Formula & Case & Theory & Ru-C distance (breaking bond) [Å] & Ru-C Mayer bond order (breaking bond) & H-O distance (breaking bond) [Å] & H-O Mayer bond order (breaking bond) & Ru-O distance (forming bond) [Å] & Ru-O Mayer bond order (forming bond) \\
\hline
transition state of the gas-phase reaction Ru(C2H5)Cp(CO)2 + C6H5OH → Ru(OC6H5)(C2H5)(CO)2 + CpH & singlet path; second reactant: a molecular model of a phenolic hydroxyl; surface modeled: an oxidised carbon mask, or a resist & ωB97X-D3(BJ) & 2.44 & 0.75 & 1.31 & 0.31 & 2.08 & 0.38 \\